DFT results

BiSc6Se2S3 (No. 12) by DFT (r2SCAN) -> number of electrons in occupied 4p states per Se atom 4.8, mean energy of the filled selenium 4p states measured from the Fermi level -4.64 eV, number of electrons in occupied 3p states per S atom 4.7, mean energy of the filled sulfur 3p states measured from the Fermi level -5.74 eV
C10H8Br2N2Zn (No. 15) by r²SCAN+rVV10 -> energy above the hull (EAH) 196 meV atom⁻¹, cohesive energy 4.93 eV per atom, crystal density 2.20 g cm⁻³